Computed values

compound; symmetry; method; result
Fe2 O5 Pb2; I4̄m2; r2SCAN+U; calculated direct band gap 2.75 eV
Mg3 Se4 Zn1; Pm3̄m; HSEsol; "calculated direct band gap 0.30 eV; density ρ 4.81 g/cc; decomposition energy (negative if stable) 84 meV per atom"
BaSiH3; C2/m; DFT-HSE06; "calculated direct band gap 1.71 eV; density ρ 3.28 g/cc"
Li5(CN2)N; P-6m2; DFT-HSE06; calculated direct band gap 3.74 eV
Ge1 Na2 S3; Cmc2₁; r2SCAN+rVV10; calculated direct band gap 3.02 eV
Cr1 Fe3 O6; P1̄; r2SCAN+U; calculated direct band gap 1.92 eV
Ca1 S4 Zn3; P4̄3m; r2SCANh; "calculated direct band gap 3.25 eV; density ρ 3.42 g/cc; decomposition energy (negative if stable) 160 meV per atom"
Br6 In1 Lu1 Rb2; Pc; DFT-HSE06; calculated direct band gap 4.41 eV
F1 O4 Sb3; P2/c; DFT-HSE06; calculated direct band gap 3.75 eV
Au1 Rb1 Te1; Pmma; DFT-HSE06; calculated direct band gap 1.97 eV
F3 Hg1 K1; Pm3̄m; DFT-HSE06; calculated direct band gap 5.26 eV
Rb2ThUO6; P4/mmm; DFT-HSE06; calculated direct band gap 2.36 eV
Ba2 C1 Cl2 N2; C2/m; DFT-HSE06; calculated direct band gap 5.38 eV
Be2 Ga1 P1 Te2; P6₃mc; DFT-HSE06; calculated direct band gap 1.89 eV
Ba2 O6 Sr1 W1; C2/m; DFT-HSE06; "calculated direct band gap 4.45 eV; calculated energy gap including spin-orbit interaction 4.30 eV"
As2 Cd3 O8; P1̄; DFT-r2SCAN; calculated direct band gap 2.44 eV
Ru2 S3 Sb1; C2/m; DFT-HSE06; calculated direct band gap 1.06 eV
Al2 Bi1 La1 O6; Imm2; DFT-HSE06; "calculated direct band gap 5.00 eV; density ρ 7.57 g/cc; decomposition energy (negative if stable) 43 meV per atom"
F1 Lu1 O1; Pca2₁; DFT-HSE06; "calculated direct band gap 6.43 eV; density ρ 8.85 g/cc; decomposition energy (negative if stable) 15 meV per atom"
Ca1 Cl1 H1 O1; P6₃mc; DFT-HSE06; calculated direct band gap 6.95 eV
K3 Sb7; P6₃mc; DFT-HSE06; calculated direct band gap 1.84 eV
Co1 F4 Tl2; I4/mmm; DFT-HSE06; calculated direct band gap 3.99 eV
Cl1 F3 Th1; P6̄m2; DFT-HSE06; "calculated direct band gap 6.03 eV; density ρ 6.12 g/cc"
Na4 S4 Sn1; P4̄2₁c; DFT-HSE06; calculated direct band gap 3.19 eV